Simulation summary

Compound, Symmetry, System, Theory, Remark, Result
Cd2SnSe3S, "Cm, no. 8", "Cm ordering, 67% unlike pairs", HSE06, -, calculated VBM–CBM gap 2.16 eV
intermetallic RhCu7, "P-6m2, no. 187", -, PET-OMat-S (machine-learned potential), without LO-TO splitting, ω_max(Γ) 294 1/cm
SiSn, "P3m1, no. 156", -, HSE06, -, "C33 139.2 GPa; C44 36.21 GPa; νH 0.228; theoretical Vickers hardness (Hv, empirical model) 6.463 GPa; polycrystalline P-wave velocity 5.194 km s⁻¹; polycrystalline transverse sound velocity 3.082 km s⁻¹"
Nb4Sn4BiSb3, I4mm, -, PET-OMat-S (machine-learned potential), -, formation enthalpy -0.07 eV atom⁻¹